DFT results

Q: What does a dielectric-dependent hybrid with spin–orbit coupling give for the KSb0.75Ta0.25O3/potassium tantalate interface, pseudomorphic on KSb0.75Ta0.25O3(001)?
A: The valence band offset Ev(KTa0.25Sb0.75O3) − Ev(KTaO3) is -0.275 eV, the calculated energy gap of KSb0.75Ta0.25O3 is 3.13 eV and the calculated energy gap of KTaO3 is 3.79 eV.